Computed values

Task: estimate the HSEsol result for TiZnCu2S4 (I-42m).
Answer: calculated smallest direct gap 1.89 eV and mass density 4.13 g/cm³

Task: estimate the hybrid DFT (HSE06) result for 3R-molybdenum(IV) sulfide (No. 160).
Answer: calculated smallest direct gap 2.19 eV

Q: What does hybrid DFT (HSE06) give for aluminium tantalate (AlTaO$_{4}$) (No. 12)?
A: The calculated smallest direct gap is 6.11 eV and the calculated band gap with SOC is 5.78 eV.

Task: estimate the hybrid DFT (HSE06) result for Ca2Bi2TiTa2O12 (P1).
Answer: calculated smallest direct gap 3.96 eV and calculated band gap with SOC 3.86 eV

Q: What does hybrid DFT (HSE06) give for Be$_{2}$PN$_{3}$ (No. 36)?
A: The calculated smallest direct gap is 6.50 eV, the mass density is 3.25 g/cm³ and the formation energy with respect to competing phases is -160 meV/atom.

Q: What does hybrid DFT (HSE06) give for MgCd2ZnO4 (Imma)?
A: The calculated smallest direct gap is 1.92 eV.

Task: estimate the hybrid DFT (HSE06) result for Ga$_{2}$BP$_{3}$N$_{8}$ (No. 146).
Answer: calculated smallest direct gap 5.20 eV

Task: estimate the r2SCANh result for Zn$_{2}$P$_{2}$S (No. 119).
Answer: calculated smallest direct gap 2.42 eV, mass density 3.63 g/cm³ and formation energy with respect to competing phases 73 meV/atom

Q: What does r2SCAN+rVV10 give for SnO (P31c)?
A: The calculated smallest direct gap is 2.17 eV.
As measured, SnO (P4/nmm) has a smallest direct gap of 2.27 eV.

Task: estimate the hybrid DFT (HSE06) result for ordered Cd$_{0.5}$Zn$_{0.5}$Sb (No. 19).
Answer: calculated smallest direct gap 0.74 eV

Task: estimate the hybrid DFT (HSE06) result for Ge$_{3}$Te$_{4}$S$_{2}$ (No. 43).
Answer: calculated smallest direct gap 1.86 eV

Q: What does r2SCAN+U give for Ba3Cu2O5 (Immm)?
A: The calculated smallest direct gap is 1.53 eV and the calculated band gap with SOC is 1.29 eV.